DFT results

Within DFT (r2SCAN), tetragonal La2Ir3ZnAl4 (P-4m2, tetragonal) is found to have a reflectance at a wavelength of 450 nm of 56 %, a reflectance at a wavelength of 550 nm of 53 %, a reflectance at a wavelength of 633 nm of 54 % and a reflectance at a wavelength of 650 nm of 56 %. Zr5Ti5Ge6 (Amm2) was studied in DFT (r2SCAN), where its reflectance at a wavelength of 450 nm equals 47 %, its reflectance at a wavelength of 550 nm equals 53 %, its reflectance at a wavelength of 633 nm equals 53 % and its reflectance at a wavelength of 650 nm equals 53 %. NiPt5Ag2 (I4/mmm) was studied in DFT (r2SCAN), where its reflectance at a wavelength of 450 nm equals 64 %, its reflectance at a wavelength of 550 nm equals 68 %, its reflectance at a wavelength of 633 nm equals 72 % and its reflectance at a wavelength of 650 nm equals 72 %. tetragonal YIrPdSi2 (I-4m2, tetragonal) was studied in DFT (r2SCAN), where its reflectance at a wavelength of 450 nm equals 45 %, its reflectance at a wavelength of 550 nm equals 54 %, its reflectance at a wavelength of 633 nm equals 56 % and its reflectance at a wavelength of 650 nm equals 58 %. Within DFT (r2SCAN), monoclinic Ti2Pd4Zn3 (C2/m, monoclinic) is found to have a reflectance at a wavelength of 450 nm of 51 %, a reflectance at a wavelength of 550 nm of 53 %, a reflectance at a wavelength of 633 nm of 54 % and a reflectance at a wavelength of 650 nm of 54 %. MgTi2W (P4/mmm) was studied in DFT (r2SCAN), where its reflectance at a wavelength of 450 nm equals 48 %, its reflectance at a wavelength of 550 nm equals 54 %, its reflectance at a wavelength of 633 nm equals 56 % and its reflectance at a wavelength of 650 nm equals 56 %. Within DFT (r2SCAN), orthorhombic YNiGa3 (Pnma, orthorhombic) is found to have a reflectance at a wavelength of 450 nm of 53 %, a reflectance at a wavelength of 550 nm of 51 %, a reflectance at a wavelength of 633 nm of 52 % and a reflectance at a wavelength of 650 nm of 52 %. La3Rh8Pt (R-3m) was studied in DFT (r2SCAN), where its reflectance at a wavelength of 450 nm equals 57 %, its reflectance at a wavelength of 550 nm equals 62 %, its reflectance at a wavelength of 633 nm equals 66 % and its reflectance at a wavelength of 650 nm equals 67 %. cubic MnPd2As (Fm-3m, cubic) was studied in DFT (r2SCAN), where its reflectance at a wavelength of 450 nm equals 46 %, its reflectance at a wavelength of 550 nm equals 49 %, its reflectance at a wavelength of 633 nm equals 48 % and its reflectance at a wavelength of 650 nm equals 49 %. orthorhombic SnBi (Imm2, orthorhombic) was studied in r2SCAN+rVV10, where its reflectance at a wavelength of 450 nm equals 83 %, its reflectance at a wavelength of 550 nm equals 86 %, its reflectance at a wavelength of 633 nm equals 87 % and its reflectance at a wavelength of 650 nm equals 87 %. trigonal V4Ge2CN (P-3m1, trigonal) was studied in DFT (r2SCAN), where its reflectance at a wavelength of 450 nm equals 46 %, its reflectance at a wavelength of 550 nm equals 51 %, its reflectance at a wavelength of 633 nm equals 54 % and its reflectance at a wavelength of 650 nm equals 55 %. tetragonal CaHf2Rh3 (P4/mmm, tetragonal) was studied in DFT (r2SCAN), where its reflectance at a wavelength of 450 nm equals 33 %, its reflectance at a wavelength of 550 nm equals 40 %, its reflectance at a wavelength of 633 nm equals 50 % and its reflectance at a wavelength of 650 nm equals 52 %. Within DFT (r2SCAN), monoclinic ScNb5C5 (C2/m, monoclinic) is found to have a reflectance at a wavelength of 450 nm of 46 %, a reflectance at a wavelength of 550 nm of 51 %, a reflectance at a wavelength of 633 nm of 50 % and a reflectance at a wavelength of 650 nm of 50 %. Within DFT (r2SCAN), orthorhombic Sr2Ni3Ge2 (Pmma, orthorhombic) is found to have a reflectance at a wavelength of 450 nm of 47 %, a reflectance at a wavelength of 550 nm of 50 %, a reflectance at a wavelength of 633 nm of 52 % and a reflectance at a wavelength of 650 nm of 54 %. Within DFT (r2SCAN), tetragonal La2IrAl8 (P4/mmm, tetragonal) is found to have a reflectance at a wavelength of 450 nm of 59 %, a reflectance at a wavelength of 550 nm of 61 %, a reflectance at a wavelength of 633 nm of 57 % and a reflectance at a wavelength of 650 nm of 57 %. trigonal V6C2N (P-31m, trigonal) was studied in DFT (r2SCAN), where its reflectance at a wavelength of 450 nm equals 53 %, its reflectance at a wavelength of 550 nm equals 58 %, its reflectance at a wavelength of 633 nm equals 58 % and its reflectance at a wavelength of 650 nm equals 58 %. Within r2SCAN+rVV10, trigonal TiW2Se2S4 (P3m1, trigonal) is found to have a reflectance at a wavelength of 450 nm of 37 %, a reflectance at a wavelength of 550 nm of 33 %, a reflectance at a wavelength of 633 nm of 31 % and a reflectance at a wavelength of 650 nm of 31 %. Within DFT (r2SCAN), orthorhombic GdSnGe (Cmcm, orthorhombic) is found to have a reflectance at a wavelength of 450 nm of 47 %, a reflectance at a wavelength of 550 nm of 49 %, a reflectance at a wavelength of 633 nm of 54 % and a reflectance at a wavelength of 650 nm of 54 %. orthorhombic LaY4S5 (Immm, orthorhombic) was studied in DFT (r2SCAN), where its reflectance at a wavelength of 450 nm equals 35 %, its reflectance at a wavelength of 550 nm equals 65 %, its reflectance at a wavelength of 633 nm equals 81 % and its reflectance at a wavelength of 650 nm equals 82 %. orthorhombic Y2Ir3Pd2B4 (Fmmm, orthorhombic) was studied in DFT (r2SCAN), where its reflectance at a wavelength of 450 nm equals 37 %, its reflectance at a wavelength of 550 nm equals 46 %, its reflectance at a wavelength of 633 nm equals 51 % and its reflectance at a wavelength of 650 nm equals 51 %. trigonal Sc3AgAu2 (P-3m1, trigonal) was studied in DFT (r2SCAN), where its reflectance at a wavelength of 450 nm equals 32 %, its reflectance at a wavelength of 550 nm equals 29 %, its reflectance at a wavelength of 633 nm equals 46 % and its reflectance at a wavelength of 650 nm equals 50 %. Within DFT (r2SCAN), SrRuIrGa2 (I-4m2) is found to have a reflectance at a wavelength of 450 nm of 45 %, a reflectance at a wavelength of 550 nm of 46 %, a reflectance at a wavelength of 633 nm of 48 % and a reflectance at a wavelength of 650 nm of 50 %. Within DFT (r2SCAN), trigonal BaCaMg2Ga2 (P-3m1, trigonal) is found to have a reflectance at a wavelength of 450 nm of 52 %, a reflectance at a wavelength of 550 nm of 46 %, a reflectance at a wavelength of 633 nm of 52 % and a reflectance at a wavelength of 650 nm of 52 %. rhombohedral TbMo6S8 (R-3, rhombohedral) was studied in DFT (r2SCAN), where its reflectance at a wavelength of 450 nm equals 40 %, its reflectance at a wavelength of 550 nm equals 46 %, its reflectance at a wavelength of 633 nm equals 46 % and its reflectance at a wavelength of 650 nm equals 45 %. Within DFT (r2SCAN), cubic CuCr4GeS8 (F-43m, cubic) is found to have a reflectance at a wavelength of 450 nm of 34 %, a reflectance at a wavelength of 550 nm of 39 %, a reflectance at a wavelength of 633 nm of 32 % and a reflectance at a wavelength of 650 nm of 32 %. orthorhombic Ru3AuAl4 (Pmmm, orthorhombic) was studied in DFT (r2SCAN), where its reflectance at a wavelength of 450 nm equals 46 %, its reflectance at a wavelength of 550 nm equals 47 %, its reflectance at a wavelength of 633 nm equals 45 % and its reflectance at a wavelength of 650 nm equals 44 %. Within DFT (r2SCAN), hexagonal Nb4SnSiC2 (P-6m2, hexagonal) is found to have a reflectance at a wavelength of 450 nm of 47 %, a reflectance at a wavelength of 550 nm of 53 %, a reflectance at a wavelength of 633 nm of 54 % and a reflectance at a wavelength of 650 nm of 53 %. Within DFT (r2SCAN), tetragonal MoCrGa (I4mm, tetragonal) is found to have a reflectance at a wavelength of 450 nm of 52 %, a reflectance at a wavelength of 550 nm of 56 %, a reflectance at a wavelength of 633 nm of 56 % and a reflectance at a wavelength of 650 nm of 56 %. orthorhombic Ca3Ir8B6 (Fmmm, orthorhombic) was studied in DFT (r2SCAN), where its reflectance at a wavelength of 450 nm equals 43 %, its reflectance at a wavelength of 550 nm equals 46 %, its reflectance at a wavelength of 633 nm equals 50 % and its reflectance at a wavelength of 650 nm equals 50 %. Within DFT (r2SCAN), cubic MoGe (P213, cubic) is found to have a reflectance at a wavelength of 450 nm of 50 %, a reflectance at a wavelength of 550 nm of 49 %, a reflectance at a wavelength of 633 nm of 43 % and a reflectance at a wavelength of 650 nm of 41 %. monoclinic Ba2Zn3Si4 (C2/m, monoclinic) was studied in DFT (r2SCAN), where its reflectance at a wavelength of 450 nm equals 50 %, its reflectance at a wavelength of 550 nm equals 48 %, its reflectance at a wavelength of 633 nm equals 49 % and its reflectance at a wavelength of 650 nm equals 50 %. Within DFT (r2SCAN), tetragonal ZrCu2Zn9 (I41/amd, tetragonal) is found to have a reflectance at a wavelength of 450 nm of 55 %, a reflectance at a wavelength of 550 nm of 57 %, a reflectance at a wavelength of 633 nm of 59 % and a reflectance at a wavelength of 650 nm of 59 %.